Simulation summary

1. elementary step MoO(acac)* → O* + Mo(acac)* over Mo(321), acac: acetylacetonate: optB88-vdW//rev-vdW-DF2 (remark: the same calculation in rev-vdW-DF2 missed its lab check; the barrier may be far too high, as the path may not begin at the reactant's lowest pose) transition-state energy relative to the adsorbed reactant 1.26 eV
2. the reaction SiCl3OCH(CH3)2* → CH3CH(CH3)O* + SiCl3* on Si-terminated C54-TiSi2(111): optB88-vdW//rev-vdW-DF2 (remark: the same calculation in rev-vdW-DF2 missed its lab check; only an estimate, as no saddle converged) transition-state energy relative to the adsorbed reactant 1.23 eV, ETS relative to the gas-phase reactant 0.49 eV
3. the reaction CH3* → CH2* + H* on Ru(10-15): RPBE//rev-vdW-DF2 transition-state energy relative to the adsorbed reactant 0.63 eV
4. the reaction BBB* → B2* + B* on Si-terminated TaSi2(10-12): RPBE//rev-vdW-DF2 (remark: the surface itself rearranges; the saddle has no imaginary mode on a rigid slab) transition-state energy relative to the adsorbed reactant 0.42 eV